| Formula | Space group | System | Theory | Remark | Result | expt. |
|---|---|---|---|---|---|---|
| orthorhombic ordered Ge0.25Si0.75O2 | Cmmm | indium atom occupying a silicon lattice site (InSi) (site 2 of 2), site fraction 1/6 | GGA-PBE | - | lattice constant a 6.285 Å; lattice constant b 6.176 Å; lattice constant c 5.652 Å; mean distance from the doped site to its 6 nearest neighbours 2.075 Å; change in volume per atom 8.204 % | - |
| trigonal NbMo2CN2 | P3m1 | neutral hydrogen at an interstitial site (H_i), 24-atom supercell, elemental reference states | GGA-PBE | - | defect formation energy 0.9 eV | - |
| GeHfO4 | P63mc | (10-10) surface, 5.2 Å film | r²SCAN | doubtful | shortest distance between two atoms 1.650 Å | - |
| monoclinic ordered AgAsS1.5Te0.5Se | Cm | - | PET-OMat-S (machine-learned potential) | - | volume 28 Å³/atom | - |
| molybdenum disulfide | - | ultrathin sheet | rVV10 | - | electron affinity 4.4 eV | - |
| monoclinic ordered PbSi0.5Ge0.5O3 | Cm | - | DFT-LDA | - | volume 14 Å³/atom | - |
| monoclinic V2TaMoC4 (010) surface | C2/m | 4.5 Å thick film | GGA-PBEsol | - | work function 4.4 eV | - |
| WMoS2Te2 | Cm | sheet, 2 layers | HSE06@PBE | - | electron affinity 3.5 eV | - |
| B2 CoFe | Pm-3m | (110) surface, 9.9 Å film | GGA-PBE | - | work function 4.8 eV | - |
| hcp nickel (10-10) surface | P6_3/mmc | 4.2 Å thick film | GGA-PBEsol | - | mean distance to the nearest neighbour 2.384 Å; distance between the film's outermost nuclei 2.447 Å; shortest distance between two atoms 2.384 Å | - |
| zircon-type ScPO4 | I41/amd | (110) surface, 7.1 Å film | GGA-PBE | - | computed smallest direct gap 4.043 eV | - |
| tetragonal PbSnO2 | P4/nmm | ultrathin sheet, 3L | DFT-LDA | doubtful | electron affinity 2.8 eV | - |
| rhombohedral Y4Hf3SnO14 | R-3m | - | GGA-PBEsol | - | energy of formation -3.4 eV/atom | - |
| α-zirconium (10-11) surface | - | 9.9 Å thick film | r²SCAN | doubtful: it includes the strain energy of another functional's geometry | surface energy 1.7 J/m2 | Zr (α (hcp), P63/mmc): mean surface energy 1.9 J/m² |
| calcium oxide (110) surface | - | 6.8 Å thick film | MACE-MPA-0 (machine-learned potential) | - | surface energy 1.4 J/m2 | CaO (Fm-3m): mean surface energy 1.31 J/m² (heat of solution) |
| rhombohedral InAlO3 (11-20) surface | R3c | 10.3 Å thick film | optB88-vdW | doubtful: it includes the strain energy of another functional's geometry | surface energy 1.5 J/m2 | - |